DFT results

In0.375Ga0.625As0.8125Sb0.1875/Al0.75Ga0.25As0.25Sb0.75 on InP(001); HSE06 + SOC; conduction band offset (Al0.75Ga0.25As0.25Sb0.75 relative to In0.375Ga0.625As0.8125Sb0.1875) 0.840 eV; valence band offset (In0.375Ga0.625As0.8125Sb0.1875 relative to Al0.75Ga0.25As0.25Sb0.75) -0.108 eV; calculated band gap E_g of In0.375Ga0.625As0.8125Sb0.1875 0.505 eV; calculated band gap E_g of Al0.75Ga0.25As0.25Sb0.75 1.24 eV
GaAs0.5Sb0.5/In0.0625Al0.9375As heterostructure on a (001) InP substrate; HSE06 + SOC; conduction band offset (In0.0625Al0.9375As relative to GaAs0.5Sb0.5) 0.152 eV; valence band offset (GaAs0.5Sb0.5 relative to In0.0625Al0.9375As) 0.767 eV; calculated band gap E_g of GaAs0.5Sb0.5 0.741 eV; calculated band gap E_g of In0.0625Al0.9375As 1.66 eV
Al0.0625Ga0.9375N/AlN heterostructure on a (0001) AlN substrate; HSE06 + SOC; conduction band offset (AlN relative to Al0.0625Ga0.9375N) 1.35 eV; calculated band gap E_g of Al0.0625Ga0.9375N 3.45 eV; calculated band gap E_g of AlN 5.64 eV
Al0.3125Ga0.6875As0.9375Sb0.0625/AlAs on In0.05Ga0.95As(001); HSE06 + SOC; conduction band offset (AlAs relative to Al0.3125Ga0.6875As0.9375Sb0.0625) -0.0915 eV; valence band offset (Al0.3125Ga0.6875As0.9375Sb0.0625 relative to AlAs) 0.526 eV; calculated band gap E_g of Al0.3125Ga0.6875As0.9375Sb0.0625 1.55 eV; calculated band gap E_g of AlAs 1.98 eV
GaAs0.8125Sb0.1875/MgS heterostructure on a (110) GaAs substrate; HSE06 + SOC (remark: this method failed a lab check: barrier for electrons); conduction band offset (MgS relative to GaAs0.8125Sb0.1875) 0.492 eV
GaN/AlN heterostructure on a (0001) Al0.125Ga0.875N substrate; HSE06 + SOC; conduction band offset (AlN relative to GaN) 1.37 eV; calculated band gap E_g of GaN 3.24 eV; calculated band gap E_g of AlN 5.15 eV [expt.: the interface of GaN with AlN: conduction band offset = 2.05 eV (in size, along [0001])]
NaSbO3/BiGaO3 heterostructure on a (001) CaTiO3 substrate; a dielectric-dependent hybrid + SOC (remark: this method failed a lab check: barrier for electrons); conduction band offset (BiGaO3 relative to NaSbO3) 1.47 eV
CdS0.625Se0.375/Hg0.0625Cd0.9375S0.25Se0.75 on ZnTe(001); HSE06 + SOC; conduction band offset (Hg0.0625Cd0.9375S0.25Se0.75 relative to CdS0.625Se0.375) -0.146 eV; valence band offset (CdS0.625Se0.375 relative to Hg0.0625Cd0.9375S0.25Se0.75) -0.153 eV; calculated band gap E_g of CdS0.625Se0.375 1.67 eV; calculated band gap E_g of Hg0.0625Cd0.9375S0.25Se0.75 1.37 eV
Zn0.375Cd0.625Se/Cd0.25Mg0.75Se heterostructure on a (001) InP substrate; HSE06 + SOC; conduction band offset (Cd0.25Mg0.75Se relative to Zn0.375Cd0.625Se) 0.660 eV; valence band offset (Zn0.375Cd0.625Se relative to Cd0.25Mg0.75Se) 0.577 eV; calculated band gap E_g of Zn0.375Cd0.625Se 1.62 eV; calculated band gap E_g of Cd0.25Mg0.75Se 2.85 eV
In0.875Ga0.125As/Al0.25Ga0.75As0.0625Sb0.9375 heterostructure on a (001) InP substrate; HSE06 + SOC; conduction band offset (Al0.25Ga0.75As0.0625Sb0.9375 relative to In0.875Ga0.125As) 1.08 eV; valence band offset (In0.875Ga0.125As relative to Al0.25Ga0.75As0.0625Sb0.9375) -0.588 eV; calculated band gap E_g of In0.875Ga0.125As 0.369 eV; calculated band gap E_g of Al0.25Ga0.75As0.0625Sb0.9375 0.857 eV
In0.125Ga0.875As/Al0.1875Ga0.8125As0.5625Sb0.4375 heterostructure on a (001) GaAs substrate; HSE06 + SOC; conduction band offset (Al0.1875Ga0.8125As0.5625Sb0.4375 relative to In0.125Ga0.875As) 0.446 eV; valence band offset (In0.125Ga0.875As relative to Al0.1875Ga0.8125As0.5625Sb0.4375) -0.446 eV; calculated band gap E_g of In0.125Ga0.875As 1.09 eV; calculated band gap E_g of Al0.1875Ga0.8125As0.5625Sb0.4375 1.09 eV